## GaN (gallium nitride), Ga-site In paired with Ga-site Mn, charge +2, spin 1, about C1 symmetry, nucleus: Ga with 4 N at 1.92 to 2.05 Å, 3.19 Å from the atom with the most spin
hybrid DFT (HSE06) results
e²qQ/h for ⁶⁹Ga: 32.5 MHz
asymmetry parameter η: 0.09
Voronoi spin population of the atom: 0.008 electrons
s-orbital spin population in the atom's PAW sphere: 0.003 electrons
Np↑ − Np↓ in the atom's PAW sphere: 0.006 electrons

## β-Ga2O3 [C2/m], C on O's site next to interstitial Li, charge 0, spin 1/2, on the O site with 4 Ga at a mean 2.01 Å, about C1 symmetry, nucleus: Ga with 5 O at 1.95 to 2.17 Å and 1 C at 2.05 Å, 2.05 Å from the atom with the most spin
PBEsol on HSE06 geometries results
remark: this charge is never the stable one
e²qQ/h for ⁶⁹Ga: -33.5 MHz
Voronoi spin population of the atom: 0.020 electrons

## α-alumina [R-3c], Al-site Ga paired with an Al monovacancy, charge -2, spin 1/2, about C1 symmetry, nucleus: Ga with 6 O at 1.81 to 2.19 Å, part of the defect, 4.13 Å from the atom with the most spin
hybrid DFT (HSE06) results
e²qQ/h for ⁶⁹Ga: -18.1 MHz
asymmetry parameter η: 0.64
Voronoi spin population of the atom: 0.000 electrons